First-principles data

cubic K$_4$BrF$_3$ [Pm$\bar{3}$m, #221] by LDA → S-wave velocity of the polycrystalline material 2.350 km/s, elastic Debye temperature θ$_D$ 276.2 K
orthorhombic magnesium titanium boride MgTiB$_4$ [Pmmm, #47] by LDA → S-wave velocity of the polycrystalline material 7.353 km/s, elastic Debye temperature θ$_D$ 1172 K
K4H3Cl [Pm-3m] by PET-OMAD-S (machine-learned potential) → S-wave velocity of the polycrystalline material 2.580 km/s, elastic Debye temperature θ$_D$ 288.9 K
monoclinic ordered TlBiTe$_{1.5}$Se$_{0.5}$ [Cm, #8] by PET-OMAD-S (machine-learned potential) → S-wave velocity of the polycrystalline material 1.387 km/s, elastic Debye temperature θ$_D$ 144.6 K
rhombohedral ordered Sc$_{0.5}$In$_{0.5}$N [R3m, #160], +1.6% (0001) biaxial strain by PBEsol → S-wave velocity of the polycrystalline material 3.018 km/s, elastic Debye temperature θ$_D$ 408.2 K
wurtzite AlP [P63mc] by PBEsol → S-wave velocity of the polycrystalline material 4.338 km/s, elastic Debye temperature θ$_D$ 526.5 K; vs experiment: AlP (F-43m): Debye temperature 687 K (300 K)
tetragonal ordered AlAs$_{0.25}$P$_{0.75}$ [P$\bar{4}$m2, #115] by PBEsol → S-wave velocity of the polycrystalline material 4.030 km/s, elastic Debye temperature θ$_D$ 483.8 K
cubic ordered K$_{0.25}$Na$_{0.75}$Br [Pm$\bar{3}$m, #221] by PET-OMAD-S (machine-learned potential) → S-wave velocity of the polycrystalline material 1.863 km/s, elastic Debye temperature θ$_D$ 201.3 K